crystal, system, functional, distance between F and its nearest C neighbour [Å], 2nd shortest F-C interatomic distance around F [Å], F–C distance (3rd nearest C atom) [Å], F–C distance (4th to 5th nearest C atoms) [Å]
cubic diamond (carbon), "F_{i} center, net charge -1 e", r²SCAN, 1.28, 1.66, 2.02, 2.03